We ran rev-vdW-DF2 on CO2 (carbon dioxide) (space group P4_2/mnm) (external pressure of 4 GPa) and found that its median energy of optical transitions is 9.062 eV. When ordered In0.75Ga0.25As0.5Sb0.5 (space group Pmm2) ([010] axis strained by +1%, remaining dimensions unchanged) is calculated with DFT (r2SCAN), the total energy per atom referenced to zero strain is 0.887 meV per atom and the longitudinal stress in uniaxial tension (+) or compression (−) is 0.950 GPa. We ran HSE06+D3 on AlH2Br (space group C2/m) and found that its calculated minimum direct band gap is 5.652 eV. When rutile VO2 (space group P42/mnm) (-2.25% uniaxial strain along [110], other dimensions held) is calculated with MN15-L, the density of states within about 0.2 eV of the Fermi energy is 0.406 states/eV per atom, the electron spin polarization in an energy window around EF is 100 % and the largest atomic spin magnetic moment is 1.265 Bohr magnetons. When orthorhombic antiperovskite Ba3GeO ([001], [100] shear strain component = +1.2%) is calculated with DFT (PBEsol) (remark: doubtful: the gap is so narrow that the bands may be inverted), the average electron effective mass is 0.40 m_0. We ran DFT (r2SCAN) on PS3F (space group Pc) and found that its harmonic mean of the directional hole effective masses is 1.468 m_0. We ran PBEsol+DMFT on VW (space group Cmmm) and found that its largest persistent d-electron local moment in the paramagnet is 0.214 Bohr magnetons, its instantaneous d-shell moment (maximum over sites) is 1.841 Bohr magnetons and its mass enhancement m*/m is 1.199. When Ag6ZnGa (space group P-6m2) (external pressure of 6 GPa) is calculated with BLYP, the calculated bandgap is 0.00 eV.